DFT results

formula	functional	remark	result
melt-quenched amorphous Zr$_{0.64}$Si$_{0.36}$O$_2$	r2SCAN+rVV10	a learned potential made the glass	average Born effective charge of O -2.23 e; average Born effective charge of Si 3.59 e; average Born effective charge of Zr 4.94 e
amorphous Hf54Al46 oxide	r2SCAN+rVV10	a learned potential made the glass	average Born effective charge of Al 2.93 e; average Born effective charge of Hf 4.76 e; average Born effective charge of O -2.21 e
melt-quenched amorphous Al$_{0.79}$Zr$_{0.21}$O$_x$N$_y$ (N/(N+O) = 0.25)	r2SCAN+rVV10	a learned potential made the glass	average Born effective charge of Al 2.81 e; average Born effective charge of N -2.48 e; average Born effective charge of O -2.14 e; average Born effective charge of Zr 4.52 e
melt-quenched amorphous Si$_{0.5}$B$_{0.3}$K$_{0.2}$O$_{1.55}$	r2SCAN+rVV10	a learned potential made the glass	average Born effective charge of B 2.18 e; average Born effective charge of K 1.18 e; average Born effective charge of O -1.57 e; average Born effective charge of Si 3.08 e